Calculated properties

crystal; space group; functional; energy of formation [eV/atom]
NiCu2; Fm-3m; SevenNet-l3i5 (machine-learned potential); 0.38
RbGdSe2; R-3m; MACE-MPA-0 (machine-learned potential); -1.77
TiAl2GaO6; R3; MACE-MPA-0 (machine-learned potential); -2.78
SiSn; P3m1; SevenNet-0 (machine-learned potential); 0.18